Computed values

Within r2SCAN meta-GGA, an O atom (bonded to 2 In and 1 Ga; 2.58 Å from the defect) at an O vacancy holding one H (charge -1; as H on metal; the missing O was bonded to 1 In and 3 Zn; nearest metals In at 1.4 Å, Zn at 2.2 Å, Zn at 2.4 Å, Zn at 3.0 Å and In at 3.2 Å) in InGaZnO4 in the amorphous phase (remark: not checked against measurements; a learned potential made the glass; metals trap two of the electrons, and in HSE06 such forms are almost never as stable as charge +1; includes a lasting rearrangement of the glass; without the cell's charged background, about 0.2 eV higher per unit of positive charge; with the core hole its sign may differ) is found to have an initial-state ΔBE(O 1s) vs. the O mean in the defect-free film of 0.16 eV and a ΔEB(O 1s, initial state) with respect to the same site in the defect-free cell of 0.46 eV.
Within r2SCAN meta-GGA, an O atom (bonded to 3 In and 1 Ga; 3.97 Å from the defect) at an O vacancy (charge 0; the missing O was bonded to 3 In and 1 Zn; nearest metals Zn at 1.6 Å, In at 1.9 Å, In at 2.5 Å, In at 2.9 Å and In at 3.1 Å) in non-crystalline In–Ga–Zn oxide with [In]:[Ga]:[Zn] = 3:1:2 (remark: not checked against measurements; a learned potential made the glass; it may ionize in a larger cell; with the core hole its sign may differ) is found to have an initial-state ΔBE(O 1s) vs. the O mean in the defect-free film of 0.53 eV and a ΔEB(O 1s, initial state) with respect to the same site in the defect-free cell of 0.02 eV.